15R-carborundum, ε_[1-100] = -0.8%, uniaxial by GFN1-xTB (tight binding) -> hole mass (harmonic mean over directions) 1.064 m_e, energy relative to the unstrained cell 0.798 meV/atom, uniaxial stress, positive in tension -2.830 GPa [measured: unstrained SiC (α, hexagonal, P63mc): hole mass 1 m_e]
PbZn2O3 (space group Immm, orthorhombic) by MGGAC -> hole mass (harmonic mean over directions) 0.789 m_e